DFT results

| Compound | Space group | System | Method | Remark | Result |
|---|---|---|---|---|---|
| molybdenum monocarbide (MoC) | P-6m2, hexagonal | migration of the Si interstitial | r2SCAN | not checked against measurements | migration barrier within the (001) plane 2.16 eV; upper bound on the migration barrier for three-dimensional diffusion 5.06 eV; solution energy at the highest saddle point, relative to bulk Si 6.66 eV |
| a 6-atom Ni cluster on Ir(111) | - | lowest flat-lying form | r2SCAN+rVV10 | - | shortest Ni-Ni distance in the cluster 2.45 Å; shortest bond length to surface Ir 2.43 Å; cluster net charge from Bader analysis 1.21 e; net Hirshfeld spin moment of the cluster 5.4 μ_B; E_adh, frozen free-cluster reference (positive = bound) 14.70 eV |
| Si2Cl6 decomposition (Si2Cl6* → 2 SiCl3*) on Si-terminated (111) C54-TiSi2 predosed with 3.7 CH3CH(CH3)O per nm² | - | simulation cell of 1.36 nm² in the surface plane | harmonic transition-state theory on RPBE//rev-vdW-DF2 | the surface itself rearranges; the barrier may be too high, as the path starts above the reactants' lowest state; the layer rearranges into a higher form than its reference, and a lower one may exist; only an estimate, as no saddle converged; may be too fast, as any rise to the separated fragments isn't counted; the reactant is unbound in this method, so this means little | log10(k_1/s⁻¹), forward step, T = 200 °C -19.1; log10(k_1/s⁻¹), forward step, T = 300 °C -13.5; log10(k_1/s⁻¹), forward step, T = 400 °C -9.6 |
| the gas-phase ion-pair formation e⁻ + MoCl(NCMe)2 → Mo(NCMe)2⁺ (rearranged) + Cl⁻ + e⁻ | - | NCMe: acetonitrile | ωB97M-V//ωB97X-D3(BJ) | not checked against measurements | reaction threshold energy from thermochemistry at 0 K 6.15 eV |
| indium monophosphide (InP) | - | In antisite on the P site, global-minimum configuration found for each charge state | HSE06 | the spin is unsure | formation energy relative to the unstrained crystal at -1.5% hydrostatic volume strain, defect charge 0 126 meV; formation energy relative to the unstrained crystal at +1.5% hydrostatic volume strain, defect charge 0 -125 meV; change in defect formation energy at -2% biaxial strain in the (001) plane, most favorable orientation, charge state 0 22 meV; change in defect formation energy at +2% biaxial strain in the (001) plane, most favorable orientation, charge state 0 -210 meV; change in defect formation energy at -1% strain under uniaxial stress along [110] for charge state 0, most favorable orientation 18 meV; change in defect formation energy at +1% strain under uniaxial stress along [110] for charge state 0, most favorable orientation -79 meV |
| diamond(111), with one H on each top C atom | - | ordered monolayer of the alkyne C6H10 (C-H* + R-C≡CH → C-CH=CHR*, R = butyl), 3.65 molecules per nm², 1 per cell | rev-vdW-DF2 | - | tail gauche bond count 0 per cell; average number of bonds anchoring the adsorbate to the surface 1 per molecule; bond length from the molecule's C to the surface's C 1.53 Å |
| α-aluminium oxide | - | C atom occupying an Al lattice site complexed with a Ca atom occupying an Al lattice site, charge +1, spin 1/2, about C1 symmetry, nucleus: O with 3 Al at 1.78 to 1.94 Å, 2.2 Å from the atom with the most spin | HSE06 | a lower, rearranged state exists | smallest-magnitude principal value of the ¹⁷O hyperfine tensor -25.2 MHz; ¹⁷O A-tensor eigenvalue of intermediate magnitude -25.4 MHz; largest-magnitude principal value of the ¹⁷O hyperfine tensor -148 MHz; A_iso^core(¹⁷O) 33.6 MHz |
| initially clean Au(111) after adsorption of 3.4 Cl atoms per nm² | - | reaction Cl(g) → Cl(surface), lateral cell area of 0.87 nm² | rev-vdW-DF2//r2SCAN+rVV10 | r2SCAN+rVV10 missed its lab check | coverage-averaged reaction energy, 0 → this coverage -2.44 eV |